{"formula": "Cd₆S₅Se", "sg": "R3m, No. 160", "xc": "DFT (LDA)", "remark": "doubtful: it includes the strain energy of another functional's geometry", "energy of formation [eV per atom]": -0.63}
{"formula": "ZrTa₂MoSi₂", "sg": "Cm, No. 8", "xc": "DFT (PBEsol)", "volume [Å³ per atom]": 16.0}
{"formula": "AlGa₂Ge", "sg": "P4/mmm, No. 123", "xc": "PBEsol+D3(BJ)", "remark": "doubtful", "mean Fermi velocity [10⁵ m/s]": 11.81}
{"formula": "LaPd2Ga", "sg": "R-3m", "xc": "hybrid DFT (HSE06)", "remark": "without LO-TO splitting", "top optical phonon [cm⁻¹]": 185}
{"formula": "ordered Si₀.₅Ge₀.₅", "sg": "R-3m, No. 166", "case": "(11-20) plane strained biaxially by +3%", "xc": "WC", "volume [Å³ per atom]": 22.8}
{"formula": "Mg₆Zn₂N", "sg": "P4/mmm, No. 123", "xc": "hybrid DFT (HSE06)", "volume [Å³ per atom]": 17.6}
{"formula": "CoWMo₆", "sg": "C2/m, No. 12", "xc": "DFT (PBEsol)", "remark": "not the ground state", "energy of formation [eV per atom]": 0.10}
{"formula": "ZrSi₂", "sg": "P6/mmm, No. 191", "xc": "LDA (VWN)", "remark": "doubtful: it includes the strain energy of another functional's geometry", "energy relative to the Cmcm structure [meV/atom]": 370.6}